Simulation summary

## Ta3Mn8Hg intermetallic (P3m1, trigonal)
MACE-MPA-0 (machine-learned potential) results
remark: without LO-TO splitting
highest phonon wavenumber at q = 0 (without LO–TO splitting): 264 1/cm

## Mn2RuAuSb2 (manganese ruthenium gold antimonide) (P-4m2, tetragonal), +2% uniaxial strain along [110]
PBEsol+DMFT results
maximum PM-phase persistent d-shell moment: 3.777 μB
largest equal-time local magnetic moment of any d shell: 3.891 μB

## CH3Cl3Sn (Pnma, orthorhombic), at 2 GPa
vdW-DF-cx results
electron effective mass m*: 0.73 m0

## C6H14N4O6 (P21/c)
r2SCANh results
computed bandgap energy: 4.43 eV